Task: estimate the r²SCAN with spin–orbit coupling result for free carriers (electrons) in CdGaON [Pca21, No. 29] (remark: The undoped crystal's own electrons and holes change the coefficient by 10 μV/K or more up to 10¹⁸ per cm³ at 900 K, and the second set's often at heavier doping and lower temperature too. Those values hang on the gap, and on giving electrons and holes the same relaxation time. r2SCAN usually makes a gap too narrow. HSE06 gives these bands a gap of 1.64 eV).
Answer: maximum power factor per unit relaxation time (PF/τ) at 300 K 1.5 ×10¹⁰ W/(m K² s), maximum power factor per unit relaxation time (PF/τ) at 600 K 4.1 ×10¹⁰ W/(m K² s) and maximum power factor per unit relaxation time (PF/τ) at 900 K 7.5 ×10¹⁰ W/(m K² s)